{"compound": "Ba2Mn2Cu5Ge2As2", "space_group": "I4/mmm", "method": "r²SCAN", "E_f [eV atom⁻¹]": -0.42}
{"compound": "monoclinic Fe2O3 (ferric oxide)", "space_group": "C2/m, monoclinic", "method": "HSE", "E_f [eV atom⁻¹]": -1.73, "experiment": "Fe2O3 (R-3c): formation enthalpy = -824.2 kJ/mol"}
{"compound": "orthorhombic Sc2Ag3Sb3", "space_group": "Cmcm, orthorhombic", "method": "r2SCAN+rVV10", "E_f [eV atom⁻¹]": -0.53}
{"compound": "orthorhombic AgHgBr3", "space_group": "Pmn2_1, orthorhombic", "method": "r2SCAN+rVV10", "E_f [eV atom⁻¹]": -0.47}
{"compound": "monoclinic Au5BO4", "space_group": "C2, monoclinic", "method": "r²SCAN", "E_f [eV atom⁻¹]": -0.62}
{"compound": "ZrSi2O6", "space_group": "P-31m", "method": "r²SCAN", "E_f [eV atom⁻¹]": -3.16}
{"compound": "orthorhombic CaCu4O3", "space_group": "Pmmm, orthorhombic", "method": "r²SCAN", "E_f [eV atom⁻¹]": -1.11}
{"compound": "monoclinic FeCoSi", "space_group": "C2/m, monoclinic", "method": "r²SCAN", "E_f [eV atom⁻¹]": -0.31}
{"compound": "rhombohedral Cu3GaO6", "space_group": "R3, rhombohedral", "method": "r2SCAN+rVV10", "E_f [eV atom⁻¹]": -0.98}
{"compound": "MoRe3C2", "space_group": "P-6m2", "method": "r²SCAN", "E_f [eV atom⁻¹]": -0.09}
{"compound": "orthorhombic AlMo3N5", "space_group": "Pca2_1, orthorhombic", "method": "r²SCAN", "E_f [eV atom⁻¹]": -0.74}
{"compound": "hexagonal MgNi4S5", "space_group": "P6_3/mmc, hexagonal", "method": "r2SCAN+rVV10", "E_f [eV atom⁻¹]": -0.71}
{"compound": "triclinic Ti2VTeSe4", "space_group": "P-1, triclinic", "method": "r2SCAN+rVV10", "E_f [eV atom⁻¹]": -1.12}
{"compound": "orthorhombic NbWS4", "space_group": "Pmma, orthorhombic", "method": "r2SCAN+rVV10", "E_f [eV atom⁻¹]": -1.05}
{"compound": "orthorhombic Sr9Ni3O14", "space_group": "Pmmm, orthorhombic", "method": "r²SCAN", "E_f [eV atom⁻¹]": -2.44}
{"compound": "orthorhombic MgZrSnO4", "space_group": "Pnma, orthorhombic", "method": "r2SCAN+rVV10", "E_f [eV atom⁻¹]": -2.78}
{"compound": "tetragonal Mn2Fe3NiGe2", "space_group": "P-4m2, tetragonal", "method": "r²SCAN", "E_f [eV atom⁻¹]": -0.06}
{"compound": "hexagonal Bi2ScO6", "space_group": "P-62m, hexagonal", "method": "r²SCAN", "E_f [eV atom⁻¹]": -1.53}
{"compound": "monoclinic Zn4MoN4", "space_group": "P2_1, monoclinic", "method": "r²SCAN", "E_f [eV atom⁻¹]": -0.28}
{"compound": "rhombohedral MgZnMo2N4", "space_group": "R3m, rhombohedral", "method": "r²SCAN", "E_f [eV atom⁻¹]": -0.73}
{"compound": "In2C", "space_group": "I-4m2", "method": "r²SCAN", "E_f [eV atom⁻¹]": 0.82}
{"compound": "orthorhombic MoMn2C", "space_group": "C222_1, orthorhombic", "method": "r²SCAN", "E_f [eV atom⁻¹]": -0.03}
{"compound": "tetragonal Hf4CoPd5Sn4", "space_group": "P-42m, tetragonal", "method": "GGA-PBEsol", "E_f [eV atom⁻¹]": -0.62}
{"compound": "tetragonal Zn3Fe2GeS8", "space_group": "P-42_1c, tetragonal", "method": "r²SCAN", "E_f [eV atom⁻¹]": -0.66}
{"compound": "half-Heusler LiMgP", "method": "r²SCAN", "E_f [eV atom⁻¹]": -0.90}
{"compound": "monoclinic NaReSiO6", "space_group": "P2/c, monoclinic", "method": "r2SCAN+rVV10", "E_f [eV atom⁻¹]": -2.30}
{"compound": "monoclinic Mo9Ge", "space_group": "P2_1/m, monoclinic", "method": "GGA-PBEsol", "E_f [eV atom⁻¹]": -0.03}
{"compound": "cubic TaFe3Ir4Sb4", "space_group": "P-43m, cubic", "method": "r²SCAN", "E_f [eV atom⁻¹]": -0.25}
{"compound": "tetragonal HgCd2BeTe4", "space_group": "P-42m, tetragonal", "method": "r2SCAN+rVV10", "E_f [eV atom⁻¹]": -0.28}
{"compound": "MnRh3Sb4", "space_group": "Pmc21", "method": "r2SCAN+rVV10", "E_f [eV atom⁻¹]": -0.43}
{"compound": "rhombohedral Zr3O", "space_group": "R-3m, rhombohedral", "method": "r²SCAN", "E_f [eV atom⁻¹]": -1.47}
{"compound": "orthorhombic Fe2TiSi", "space_group": "Pnma, orthorhombic", "method": "r²SCAN", "E_f [eV atom⁻¹]": -0.30}